DFT results

With r2SCAN+rVV10, we obtain for PuRaBr6 (No. 148) an in-plane (ab) electron effective mass of 20 m0 and a me* along c of 8.3 m0.
Calculations on Al4Pt3RhCa2 (No. 115) with r2SCAN meta-GGA yield an average Bader volume of Ca of 13.4 Å^3, an average Bader volume of Rh of 25.1 Å^3, an average Bader volume of Pt of 34.4 Å^3 and an average Bader volume of Al of 7.3 Å^3.
With r2SCAN meta-GGA, we obtain for ordered V2W2.5Mo0.5 (No. 123) a maximum ρλ over the transport axes of 9.96 ×10⁻¹⁶ Ω m².
With r2SCAN meta-GGA, we obtain for Ga2Pd4La3 (No. 12) a C_abs/V of a small sphere in water (400–700 nm) of 20 μm²/μm³ and a C_abs/V of a small sphere in water (700–1350 nm) of 5.9 μm²/μm³.
With r2SCAN meta-GGA, we obtain for Ru2AlSr6O12 (No. 12) a mass density of 5.59 g/cm3.
Calculations on Al13Ca7 (No. 164) with r2SCAN meta-GGA yield a width of the photon-energy range with hyperbolic dispersion of 0.00 eV and a mean imaginary part of the interband dielectric function from 800 to 2500 nm of 41.
With r2SCAN meta-GGA, we obtain for Mg2HfPd3 (P4/mmm) a 5d-projected electron count per Hf site in the occupied bands of 2.9, an EF-referenced center of mass of the occupied Hf 5d partial DOS of -3.16 eV, a 4d-projected electron count per Pd site in the occupied bands of 9.4 and an EF-referenced center of mass of the occupied Pd 4d partial DOS of -3.59 eV.
Calculations on OsK2NCl5 (No. 62) with r2SCAN meta-GGA yield a single-crystal elastic constant C44 of 11.2 GPa, a single-crystal elastic constant C55 of 6.5 GPa and a single-crystal elastic constant C66 of 10.3 GPa.
With r2SCAN+rVV10, we obtain for PaLiKS3 (No. 11) a cell volume per atom of 25.7 Å^3/atom.
With r2SCAN meta-GGA, we obtain for ScMg2In4 (Cmmm) a L* of 85, an a* (CIELAB colour) of -2, a CIELAB b* of 1 and a C*ab of 3.
With r2SCAN meta-GGA, we obtain for GdY7O12 (I212121) a ratio of bulk modulus to shear modulus of 2.27, a vl of 6.61 km/s, a vt of 3.48 km/s, a mean sound speed of 3.89 km/s, a Debye temperature TD of 470 K and a theoretical minimum κL of 1.2 W/(m K).
With r2SCAN meta-GGA, we obtain for AlZnSc (No. 74) a Sc 3d PDOS at EF (states/eV/Sc atom) of 1.45, a Zn 3d PDOS at EF (states/eV/Zn atom) of 0.020 and an Al 3p PDOS at EF (states/eV/Al atom) of 0.32.
Calculations on Mg4Sc5La (No. 123) with r2SCAN meta-GGA yield a Vzz at the La nucleus of -9.67 ×10²¹ V/m², a ηQ(La) of 0.00, a magnitude of the La quadrupole coupling constant of 48.2 MHz and a La NQR frequency ν_NQR (highest line) of 10.3 MHz.
With HSE06 hybrid DFT, we obtain for Cr2Fe3P6TeO24 (No. 146) a calculated lowest direct bandgap of 2.63 eV and a calculated band gap with SOC of 1.43 eV.
With r2SCAN shifted to the HSE06 gap+SOC, we obtain for CaTlRb2Br5 (No. 123) an ordinary refractive index at 589 nm of 1.78 and a refractive index nc at 589 nm of 1.82.
Calculations on Ga2BaSb2 (No. 166) with r2SCAN+rVV10 yield a ηQ(Sb) of 0.00, a magnitude of the Sb quadrupole coupling constant of 213 MHz and a Sb NQR frequency ν_NQR (highest line) of 64.0 MHz.
With r2SCAN meta-GGA, we obtain for In2RuSc6 (No. 189) a m(In) of -0.06 μB.
With r2SCAN meta-GGA, we obtain for SnZn3Ag4Ba2 (No. 115) an average Bader volume of Ba of 27.3 Å^3, an average Bader volume of Ag of 25.1 Å^3, an average Bader volume of Zn of 19.5 Å^3 and an average Bader volume of Sn of 27.5 Å^3.
With r2SCAN+SOC, we obtain for orthorhombic BaH2 a valence-band spin-splitting energy of 0.00 meV, a linear-in-k valence-band spin-splitting parameter of 0.00 eV Å, an energy separation of the spin-split conduction bands of 0.00 meV and a spin-splitting parameter α of the conduction band of 0.00 eV Å.
With r2SCAN meta-GGA, we obtain for AlZnRh2Y2 (No. 72) a Vzz at the Y nucleus of 2.73 ×10²¹ V/m², a ηQ(Y) of 0.04, a Vzz at the Rh nucleus of -4.04 ×10²¹ V/m², a ηQ(Rh) of 0.34, a Vzz at the Zn nucleus of -1.96 ×10²¹ V/m² and a ηQ(Zn) of 1.
With r2SCAN+rVV10, we obtain for HfRa2Se2S2 (No. 139) a cell volume per atom of 29.7 Å^3/atom.
With r2SCAN meta-GGA, we obtain for Ga2FeSe4 (No. 111) a cell volume per atom of 24.2 Å^3/atom.
With r2SCAN meta-GGA, we obtain for Ba3TeO6 (No. 148) a 5p-projected electron count per Ba site in the occupied bands of 5.9, a centre of gravity of the occupied Ba 5p states with respect to the top of the valence band of -10.76 eV, a 5s-projected electron count per Te site in the occupied bands of 0.7, a centre of gravity of the occupied Te 5s states with respect to the top of the valence band of -8.44 eV, a 5p-projected electron count per Te site in the occupied bands of 1.2 and a centre of gravity of the occupied Te 5p states with respect to the top of the valence band of -4.41 eV.
Calculations on PuScKBr6 (No. 163) with r2SCAN+U yield a m(Sc) of 0.20 μB and a m(Pu) of 5.39 μB.
Calculations on AlFeSr2O6 (No. 225) with r2SCAN+U yield a largest sphere-integrated spin magnetic moment of 2.70 μB.
Calculations on Ga3AuY (No. 107) with r2SCAN meta-GGA yield a free-carrier plasma frequency of 4.29 eV, a square root of the mean-square Fermi velocity of 8.98 ×10⁵ m/s, a bulk resistivity × electron mean free path of 25.3 ×10⁻¹⁶ Ω m², a min. plasma freq. of 2.63 eV, a plasma frequency along the direction where it is highest of 4.92 eV and an electrical resistivity times electron mean free path (ρ·λ) for transport along the best axis of 19.6 ×10⁻¹⁶ Ω m².
With r2SCAN+U, we obtain for NaMnZr2F11 (C2/m) a distance to the convex hull of 1 meV/atom and a mass density of 3.52 g/cm3.
With r2SCAN meta-GGA, we obtain for BaCaAmSbO6 (C2/c) a mean net atomic charge of Ba from Bader analysis of 1.57 e, a mean net atomic charge of Ca from Bader analysis of 1.62 e, a mean net atomic charge of Am from Bader analysis of 2.06 e, a mean net atomic charge of Sb from Bader analysis of 3.01 e and a mean net atomic charge of O from Bader analysis of -1.38 e.
With r2SCAN meta-GGA, we obtain for Y2AgIn3 (P3m1) an average Bader volume of Y of 17.9 Å^3, an average Bader volume of Ag of 26.0 Å^3 and an average Bader volume of In of 29.1 Å^3.
Calculations on PdNi2La2 (No. 127) with r2SCAN meta-GGA yield a mass density of 8.11 g/cm3.
With r2SCAN+rVV10, we obtain for Zn(BF4)2 (C2/m) a single-crystal elastic constant C46 of -4.3 GPa.
Calculations on La2PtGa7 (P-4m2) with r2SCAN meta-GGA yield an average Bader volume of La of 22.8 Å^3, an average Bader volume of Pt of 24.6 Å^3 and an average Bader volume of Ga of 18.5 Å^3.